{"compound": "Au4SnSiBi4", "space_group": "Pm", "method": "PBEsol+D3", "remark": "doubtful: it includes the strain energy of another functional's geometry", "energy relative to the composition-weighted average of Au2SnBi2 and Au2SiBi2 in their P21/m forms [meV/atom]": 16.44}